HSE06 predicts that the (010) surface of MgZn4O5 (Immm) (6.4 Å film) has an E_vac − E_VBM of 5.81 eV.

r2SCAN predicts that a (001)-oriented surface of NdSbTe (P4/nmm, tetragonal) (slab thickness = 9.2 Å) has a largest local magnetic moment (spin contribution) of 2.802 μB.

HSE06 gives Ga on the Al site (Ga_Al) in BeAl2SiN4 (I-42m, tetragonal) (sublattice concentration 1/16) a calculated widest band gap in the vicinity of the Fermi level of 4.707 eV and a calculated occupied-unoccupied gap of 4.707 eV.

v2-sregTM predicts that WAl5 (P6322) has a density of electronic states g(E) within roughly 0.4 eV on either side of the Fermi level of 0.183 states/eV per atom.

HSE06 gives the (010) surface of Pt3In2Sb (Cmcm) (10.6 Å film) (remark: doubtful: it includes the strain energy of another functional's geometry) a surface energy per unit area of 0.95 J/m².

HSE06 gives a (100)-oriented surface of Cd2Hg3Te5 (Imm2, orthorhombic) (slab thickness = 9.2 Å) a calculated min. direct gap of 1.565 eV.

PBEsol predicts that Ag2SbTe2Se (Cmc21) has a density of electronic states g(E) within roughly 0.4 eV on either side of the Fermi level of 0.599 states/eV per atom, a shear modulus (VRH average) of 4.15 GPa, an E_VRH of 11.49 GPa, a Poisson's ratio (Voigt–Reuss–Hill average) of 0.383, an isotropic aggregate V_P of 1.842 km/s and a transverse sound velocity v_t of the polycrystalline aggregate of 0.801 km/s.

TM predicts that a (001)-oriented surface of FePSe (P2_1/c, monoclinic) (slab thickness = 10.6 Å) has an electron affinity of 5.03 eV.

PBEsol predicts that KCuS (Pnma, orthorhombic) has a shear modulus (VRH average) of 5.23 GPa, an E_VRH of 14.37 GPa, a Poisson's ratio (Voigt–Reuss–Hill average) of 0.373, an isotropic aggregate V_P of 3.158 km/s, a transverse sound velocity v_t of the polycrystalline aggregate of 1.420 km/s and an elastic-constant Debye temperature T_D of 155.7 K.

PBEsol gives a (001)-oriented surface of Co8Au (I4/mmm, tetragonal) (slab thickness = 3.5 Å) a surface energy per unit area of 2.57 J/m².

PBEsol predicts that a (10-10)-oriented surface of ThPtAl (P-62m, hexagonal) (slab thickness = 12.5 Å) has an E_vac − E_F of 3.09 eV.

r2SCAN gives a (11-20)-oriented surface of PtNiAgAl3 (P3m1, trigonal) (slab thickness = 5.8 Å) a density of electronic states g(E) within roughly 0.2 eV on either side of the Fermi level of 0.401 states/eV per atom.

HISS gives the (10-11) surface of Co2AgSn4 (R-3m) (7.1 Å film) a calculated electronic band gap of 0.00 eV.

r2SCAN+D3(BJ) predicts that neutral interstitial Se (Se_i) in ScZrPSe (R3m, rhombohedral) (52-atom host supercell) has a density of electronic states g(E) within roughly 0.4 eV on either side of the Fermi level of 0.342 states/eV per atom.

r2SCAN predicts that Mn on the Ag site (Mn_Ag) (3-fold site) in Ag5Bi2O6 (P-31m, trigonal) (sublattice concentration 1/15) (remark: doubtful: two programs disagree under PBEsol) has a largest local magnetic moment (spin contribution) of 2.371 μB.

PBEsol+DMFT gives a (001)-oriented surface of HfTiGe (I4/mmm, tetragonal) (slab thickness = 22.1 Å) a calculated electronic band gap of 0.00 eV.